Task: estimate the LDA result for rock-salt MgO:Zr,Li with 2 Zr_Mg and 4 Li_Mg in 16 formula units (lowest arrangement found, stress-free, space group C2/m) (remark: not checked against measurements).
Answer: calculated band gap 4.51 eV